- CuBC4N4 in P-43m, no. 215: r²SCAN+rVV10 total magnetic moment per atom 0.00 μB/atom